According to PET-OMat corrected by r²SCAN+rVV10, by classical dynamics, Na3ErCl6 (sodium erbium chloride) [Fddd] (element: Na, temperature: 600, vacancies: 0) has a log10 tracer self-diffusion coefficient of sodium at 600 K with no defects introduced (DFT-corrected force-field MD, value or upper bound) of -5.66 cm²/s, a log₁₀ Na-ion conductivity (or upper bound) of the defect-free crystal at 600 K from MD with a DFT-corrected potential of -0.80 S/cm and an E_a for Na diffusion (perfect lattice, DFT-corrected MLIP-MD) of 0.47 eV.

According to DFT (r2SCAN), PrFeSi3 (praseodymium iron silicide) [I4mm] (spin polarization neglected) has a ρ of 5.62 g/cc and a N(E_F) of 0.385 per eV per atom.

According to VASP (PBEsol), a 4H-SiC crystal grown in hydrogen (10^−1 bar, 1200 °C, anion share 1) with Al incorporated at 10^17.2 cm⁻³ (remark: hydrogen from H2 or its compound with the anion, whichever gives it the lower chemical potential) has a log₁₀(p/cm⁻³) of 16.88, an E_A − E_V of 0.160 eV and a supersaturation of the dopant of -1.08 eV.

According to VASP (PBEsol), 900 °C-grown Ge_(1−x)Si_x:Ga (x = 10%, Ga concentration 10^18 cm⁻³) has a log₁₀(p/cm⁻³) of 18.89.